DFT results

crystal & system & theory & remark & result \\
\hline
Zr on Si's site near the interface of orthorhombic Hf0.5Zr0.5O2(100) on amorphous SiO2 & 1.1 Å into the amorphous SiO2 from interface 1, at a site bonded to 4 O & DFT-HSE06 & one site in one model; this method missed its lab check & isotropic hyperfine coupling constant A_iso of the 17O nucleus with the most spin density, charge state +1 -47.3 MHz \\
O vacancy with 2 La in place of 2 Hf beside it near the interface of orthorhombic HfO2(100) on amorphous SiO2 & in o-HfO2, 0.3 Å away from interface 1 & DFT-HSE06 & one site in one model; this method missed its lab check & isotropic hyperfine coupling constant A_iso of the 17O nucleus with the most spin density, charge state +1 -38.6 MHz \\
O_i near the a-HfO2/1L-MoS2 interface & distance to interface 1 = 5.5 Å, in a-HfO2, local coordination 1 Hf + 1 O at q = +1, 3 Hf at q = -2 & HSE06+D3(BJ) & one site in one model; the defect moves or rebonds away from this site; its depth differs with its charge; this method missed its lab check & isotropic hyperfine coupling constant A_iso of the 17O nucleus with the most spin density, charge state -1 -61.7 MHz \\
substitutional indium (In_Hf) near the interface in an amorphous HfO2-on-InGa3Zn2O8 stack, both layers amorphous & a-HfO2 side, 0.4 Å from interface 1, site with 6 O nearest neighbors & DFT-HSE06 & one site in one model; this method missed its lab check & isotropic hyperfine coupling constant A_iso of the 17O nucleus with the most spin density, charge state 0 -58.9 MHz \\